According to rev-vdW-DF2, neutral osmium on the arsenic site (Os(As)) in Os₄LaAs₁₂ [Im3̄] (34 atoms/cell) has a density of states within about 0.4 eV of the Fermi level of 0.214 states/eV per atom.
According to PW91, V substituting for Ta in TaNbC2 [P3m1] (1 in 9) has a density of states within about 0.4 eV of the Fermi level of 0.741 states/eV per atom.
According to r2SCAN, nitrogen-site oxygen (O(N)) in Mo₃CrC₂N₂ [P3̄m1] (1 out of 8) (remark: doubtful) has a density of states within about 0.4 eV of the Fermi level of 0.338 states/eV per atom.
According to PBEsol, rhombohedral FeBiO₃ (remark: not the ground state) has a density of states within about 0.4 eV of the Fermi level of 0.573 states/eV per atom, a spin polarisation near the Fermi level of -51.52 % and a largest spin moment on one atom of 3.182 μB. As measured, FeBiO3 (R3c) has an ordered moment of 3.8 μB (for Fe, approximate).
At the GFN1-xTB (tight binding) level, sudovikovite (PtSe₂) ((0001) biaxial strain, ε∥ = +1.5%) (remark: doubtful: the average over energy may be far from the value at the Fermi level itself, and can even change the other way) shows a density of states within about 0.4 eV of the Fermi level of 0.418 states/eV per atom.
At the LDA level, oxygen-site phosphorus (P(O)) in IrO₂ [Pa3̄] (with 12.5% phosphorus) (remark: doubtful) shows a density of states within about 0.4 eV of the Fermi level of 0.467 states/eV per atom.
According to PBEsol, tin-site antimony (Sb(Sn)) in SnInAg₆ [P4/mmm] (biaxial ε∥ = +3% on (001), doping level 1/4) (remark: doubtful) has a density of states within about 0.4 eV of the Fermi level of 0.261 states/eV per atom.
According to PBEsol, hcp Sr [P63/mmc] (remark: doubtful) has a density of states within about 0.4 eV of the Fermi level of 1.393 states/eV per atom.